With r2SCAN on HSE06 geometries, we obtain for a complex of a substitutional Nb impurity at the Hf site and a substitutional Al impurity at the Hf site in monoclinic hafnium oxide (P2_1/c, no. 14) (charge +1, spin 1/2, about C1 symmetry, nucleus: Hf with 7 O at 2.03 to 2.32 Å, 2.32 Å from the atom with the most spin) (remark: a lower, rearranged state exists) a N↑ − N↓ in the atom's Voronoi cell of -0.010 electrons.